Pt3AgCu8 (C2/m); r²SCAN+rVV10; enthalpy of formation -0.10 eV/atom